amorphous In-Ga-Zn oxide (In:Ga:Zn = 5:1:6), O atom (neighbours Ga at 1.87 Å (which has 4 O), Zn at 2.01 Å (4 O), Zn at 2.01 Å (3 O), Zn at 2.02 Å (4 O); 2.73 Å from the defect) at interstitial H (charge -1; as H on metal; nearest metals Zn at 1.6 Å, In at 2.6 Å, Zn at 2.7 Å, Ga at 3.1 Å and Zn at 3.1 Å) by LAK on r2SCAN geometries (remark: such values missed their lab check; a learned potential made the glass; usually not the lowest form at this charge; includes a lasting rearrangement of the glass) -> quadrupole coupling C_Q of ¹⁷O -3.11 MHz, field-gradient asymmetry η 0.46